DFT results

- clean buckled-dimer Ge(100)-p(2×2), reaction Ti(OiPr)4 → Ti(OiPr)3* + OiPr* (dissociative adsorption), surface supercell of 1.28 nm²: HSE06-D3(BJ)//r²SCAN+rVV10 (remark: not checked against measurements) adsorption energy before reaction (negative if bound) -2.02 eV, product energy referenced to the separated reactants -2.02 eV, reaction energy for the lowest-energy site found, from separated reactants to product -2.26 eV